Calculated properties

## ordered CdS₀.₅Te₀.₅ in P3m1
Stillinger-Weber (force field) results
atomic volume: 29.1 A^3/atom

## beta-TiCl₃, on the lattice of ZrCl3
PBE+D3(BJ) results
highest spin moment of any atom: 0.167 Bohr magnetons

## fcc Ir in Fm-3m
PBEsol results
near-Fermi-level density of states (DOS, window half-width ≈ 0.2 eV): 0.941 states/eV per atom
average Fermi velocity: 7.737 10⁵ m/s

## GaTaAs₂Br₂ in Pm
PBE+D3(BJ) results
remark: doubtful
harmonic average of the effective mass of holes over crystal directions: 0.603 m_0

## NbW in Cmmm
PBE results
atomic volume: 16.9 A^3/atom

## NbAlN2 in P-3m1, +2.4% biaxial strain in the (0001) plane
PBE results
lattice strain perpendicular to the (0001) planes: -0.729 %

## cubic NiO
PBE+U results
remark: not the ground state
net magnetization: 1.00 μ_B/atom

## ScPbPBr₂ in P6̄m2, at 4.5 GPa
rVV10 results
lowest zone-center optical phonon frequency (negative if imaginary): -154.8 cm⁻¹